First-principles data

Compound; Space group; Method; Static SHG coefficient d for parallel polarizations in the optimal direction [pm/V]; Static Kurtz–Perry coefficient d_KP [pm/V]
SrAl2O4; P63; r²SCAN, static, by perturbation theory; 0.13; 0.05